| compound | symmetry | case | method | remark | Seebeck coefficient at 600 K (doping 1e+18 per cm³) [μV/K] | Seebeck coefficient at 600 K (doping 1e+19 per cm³) [μV/K] | Seebeck coefficient at 600 K (doping 1e+20 per cm³) [μV/K] | Seebeck coefficient at 600 K (doping 1e+21 per cm³) [μV/K] |
|---|---|---|---|---|---|---|---|---|
| KBN₂H₆ | No. 4 | holes | HSE06 + spin-orbit coupling | The holes are so heavy that they may hop rather than move in bands, which the calculation assumes | 834 | 636 | 437 | 240 |